Computed values

[DFT (r2SCAN)] In₂SiSTe₂ (space group #156): mean atomic volume = 26.9 Å³ per atom
[hybrid DFT (HSE06)] CaMg₅As₄ (space group #164), biaxially strained by +1% in the (0001) plane: mean atomic volume = 22.5 Å³ per atom